Simulation summary

| Compound | Space group | System | observed | Functional | Remark | Result |
|---|---|---|---|---|---|---|
| XeC$_{2}$O$_{4}$F$_{2}$ | C2/m | at 1.5 GPa | - | rVV10 | doubtful | lowest zone-center optical phonon frequency (negative if imaginary) 66.41 1/cm |
| SnSrCs$_{2}$GeTe$_{4}$ | Cm | - | - | GW (G0W0 from r2SCAN) | - | calculated direct gap E$_{g}$,dir 1.674 eV |
| InZnI3 | C2/m | - | - | r2SCAN+rVV10 | - | mass per unit volume 4.876 g/cm^3; average distance from each atom to its closest neighbor 2.736 Å; unit-cell parameter a 13.01 Å; cell parameter along the b axis 10.44 Å; c 5.625 Å; lattice angle β of the conventional cell 90.26 degrees |
| Ga$_{2}$V$_{12}$SiGe | Fm$\bar{3}$ | - | - | PET-OMat-S (machine-learned potential) | - | average volume per atom 14 A^3/atom |
| Mg2Sc2Pt3 | R-3m | +1.5% biaxial strain in the (0001) plane | - | SCAN+rVV10 | - | average volume per atom 18 A^3/atom |
| Y4ScP5 | I4/m | - | - | vdW-DF2 | doubtful: it includes the strain energy of another functional's geometry | E$_{f}$ -1.7 eV per atom |
| TaW2Ag | Fm-3m | - | - | DFT (PBEsol) | - | E$_{f}$ 0.6 eV per atom |
| Co2NiSn | P4/mmm | - | - | HSEsol | - | net magnetization 0.9 μB per atom |
| BaIrPtO6 | P312 | - | - | MACE-MPA-0 (machine-learned potential) | - | compression modulus 88 GPa |
| Ti$_{4}$Sn$_{3}$SrO$_{12}$ | Amm2 | - | - | MVS | - | calculated direct gap E$_{g}$,dir 1.215 eV |
| brownmillerite Sr2In2O5 | Ima2 | +1.6% biaxial strain in the (100) plane | - | r2SCAN meta-GGA | doubtful | m$_{h}$* (harmonic average over directions) 0.783 m_e |
| Co$_{2}$Mn$_{2}$Y | I4/mmm | (110)-plane biaxial strain: +1%, cell clamped out of plane | - | r2SCAN meta-GGA | doubtful | N(E) within ~0.4 eV of E$_{F}$ 0.616 states/eV per atom; max. atomic spin moment m$_{s}$ 3.483 Bohr magnetons; elastic strain energy 2.460 meV per atom; average in-plane stress (σ$_{xx}$ + σ$_{yy}$)/2 (tensile > 0) 2.527 GPa |
| ReCoGe | P-62m | - | - | MS-PBEl | - | net magnetization 0.2 μB per atom |
| NiGe$_{2}$ | Fm$\bar{3}$m | - | - | r2SCAN meta-GGA | - | N(E) within ~0.2 eV of E$_{F}$ 0.344 states/eV per atom; avg. Fermi velocity v$_{F}$ 8.343 10⁵ m/s; Hill shear modulus 36.47 GPa; Young's modulus (Voigt–Reuss–Hill average) 99.59 GPa; single-crystal elastic constant C11 167.7 GPa; single-crystal elastic constant C12 100.8 GPa |
| In3AlP3As | P3m1 | -2.25% biaxial strain in the (0001) plane | - | HSE06 hybrid DFT | - | unit-cell parameter a 4.028 Å; c 13.73 Å; mass per unit volume 4.642 g/cm^3; average distance from each atom to its closest neighbor 2.473 Å; minimum first-shell distance around Al 2.367 Å; longest Al–neighbour distance in the first coordination sphere 2.433 Å |
| Bi$_{2}$Li$_{2}$O$_{2}$SSe | P4mm | - | - | revM11 | - | calculated direct gap E$_{g}$,dir 6.977 eV |
| SnAu$_{6}$Rb$_{2}$Ge | R3m | - | - | r2SCAN meta-GGA | - | calculated E$_{gap}$ 0.1 eV |
| ZnCd$_{5}$S$_{2}$Te$_{4}$ | Cm | biaxial ε$_{∥}$ = +1.5%, (001) plane | - | DFT (PBEsol) | - | electron effective mass m* 0.06 m_e |
| TiPt$_{5}$Ge$_{3}$ | Amm2 | in the unit cell of Pt$_{5}$NiGe$_{3}$ | - | vdW-DF2 | - | N(E) within ~0.2 eV of E$_{F}$ 0.587 states/eV per atom |
| Mn$_{4}$MgSeTe$_{4}$ | R3m | - | - | PET-OMat-S+D3(BJ) (machine-learned potential) | - | single-crystal elastic constant C44 6.58 GPa; Poisson's ratio (Voigt–Reuss–Hill average) 0.390; aggregate compressional wave velocity V$_{P}$ 3.149 km s⁻¹; transverse wave speed c$_{T}$ in a polycrystalline solid 1.337 km s⁻¹; Debye characteristic temperature from elastic data 145.4 K |
| PdCoAs | P4/nmm | - | - | DFT (PBEsol) | doubtful: two programs disagree under PBEsol | refractive index at 589 nm 3.207 |
| C$_{5}$H$_{6}$IN$_{3}$O$_{2}$ | P2$_{1}$2$_{1}$2$_{1}$ | at 2 GPa | - | rVV10 | - | electron effective mass m* 3.41 m_e |
| Ti2W3 | R-3m | - | - | DFT (PBEsol) | - | average volume per atom 16 A^3/atom |
| PtSc$_{6}$S$_{2}$ | P$\bar{6}$2m | - | - | HSE06 hybrid DFT | - | calculated E$_{gap}$ 0.0 eV |
| NiTa$_{7}$ | Im$\bar{3}$m | biaxial ε$_{∥}$ = +0.75%, (110) plane | - | r2SCAN meta-GGA | - | average volume per atom 17 A^3/atom |
| AlGa$_{3}$Co$_{4}$ | R$\bar{3}$m | at 4.5 GPa | - | HSEsol | - | calculated E$_{gap}$ 0.0 eV |
| HgSe | P3$_{2}$21 | - | HgSe (zinc blende, F-43m): hole mass = 0.78 m_e (single value) | mBJ | - | m$_{h}$* (harmonic average over directions) 1.442 m_e |
| Nb6CuAsP | P-6 | +1.2% biaxial strain in the (0001) plane | - | vdW-DF-cx | - | N(E) within ~0.2 eV of E$_{F}$ 0.909 states/eV per atom |
| BaGa2GeO6 | R-3 | R-3 order with 33% unlike pairs | - | TM | doubtful: it includes the strain energy of another functional's geometry | E$_{f}$ -2.1 eV per atom |
| PtMo$_{5}$Nb$_{6}$ | Immm | - | - | SOGGA11 | - | E$_{f}$ -0.2 eV per atom |
| C$_{20}$H$_{16}$Br$_{2}$ | P$\bar{1}$ | - | - | DFT-LDA | - | electron effective mass m* 1.71 m_e |
| SiBi$_{4}$Te$_{7}$ | P$\bar{3}$m1 | biaxial ε$_{∥}$ = -1.5%, (0001) plane | - | HSE06 hybrid DFT | - | calculated E$_{gap}$ 1.0 eV |